Q: What does r2SCAN ΔSCF give for the phosphorus–vacancy complex (PSi–VO) in hafnium(IV) silicate [No. 141] (charge -3, atom: Hf with 7 O at 2.15 to 2.44 Å and 1 P at 2.42 Å, 2.4 Å from the defect) (remark: such values missed their lab check, which had only other elements; the frozen core may make Hf's shifts 10 to 20% too large)?
A: The Hf 4f core-level binding energy shift from the defect-free crystal is -2.32 eV, the initial-state Hf 4f binding-energy shift with respect to the pristine crystal is -1.62 eV and the final-state term of the Hf 4f CLS (referenced to the defect-free bulk) is -0.70 eV.